{"compound": "boron oxide", "space_group": "Pbcn, No. 60", "system": "temperature: 300, bands: hse06, doping: 19", "method": "Boltzmann transport at a constant relaxation time (r2SCAN's bands fitted to HSE06's, with spin-orbit coupling)", "Seebeck coefficient with 10¹⁹ electrons per cm³ at 300 K from the bands alone [μV/K]": -237, "conductivity mass with 10¹⁹ electrons per cm³ at 300 K [mₑ]": 0.62, "complexity factor with 10¹⁹ electrons per cm³ at 300 K": 1.0, "peak power factor with electrons at 300 K for 10 fs [μW/(cm K²)]": 3.3, "peak power factor with electrons at 300 K for 10 fs along the best axis [μW/(cm K²)]": 43.7, "ratio of the best axis's peak power factor with electrons at 300 K to the worst axis's at that doping": 3.3}